Calculated properties

When a Si vacancy close to the Si(001)/SiO2 interface in model no. 3 (site with 4 bonded Si neighbours, 4.8 Å into Si from interface 2) is calculated with HISS (remark: one site in one model; shallow levels aren't counted; a nearby site is lower; a lower state of another sort isn't counted; the defect moves or rebonds away from this site), the thermodynamically stable charge state with the Fermi level at the Si valence band maximum is 1 e and the stable charge state at the Si CBM is -1 e.